DFT results

Formula  Symmetry  System  Functional  Remark  Result
cubic Cu  Fm-3m, No. 225  interstitial bromine diffusion, on the way Br takes a site of Cu and pushes that atom out  r2SCAN+rVV10 on rescaled r2SCAN geometries  not checked against measurements; the small cell strains the interstitial, raising its energy; the small cell strains the saddle, raising its energy; one hop wasn't confirmed by a DFT saddle, so a barrier may be higher  migration barrier for diffusion in three dimensions (without zero-point energy) 0.39 eV; migration barrier for diffusion in three dimensions (with zero-point energy from r2SCAN) 0.37 eV
orthorhombic RhSi  Pnma, No. 62  interstitial chlorine diffusion, at rest Cl takes a site of Si and pushes that atom out  r2SCAN  not checked against measurements; the small cell strains the saddle, raising its energy; the barrier for three-dimensional diffusion is at rougher settings; one hop wasn't confirmed by a DFT saddle, so a barrier may be higher  migration barrier for diffusion in three dimensions (without zero-point energy) 1.54 eV; migration barrier for diffusion in three dimensions (with zero-point energy) 1.54 eV
hexagonal TaN  P-6m2, No. 187  interstitial bromine diffusion, at rest Br takes a site of N and pushes that atom out  RPBE on rescaled r2SCAN geometries  not checked against measurements; the small cell strains the interstitial, raising its energy; the small cell strains the saddle, raising its energy; a lower path may have been missed; reaching this path from the most stable site may cost more  migration barrier for diffusion in three dimensions (without zero-point energy) 5.35 eV; migration barrier for diffusion in three dimensions (with zero-point energy from r2SCAN) 5.33 eV
hexagonal Os  P6_3/mmc, No. 194  interstitial fluorine diffusion  r2SCAN+rVV10 on rescaled r2SCAN geometries  not checked against measurements; reaching this path from the most stable site may cost more  migration barrier for diffusion in three dimensions (without zero-point energy) 1.46 eV; migration barrier for diffusion in three dimensions (with zero-point energy from r2SCAN) 1.43 eV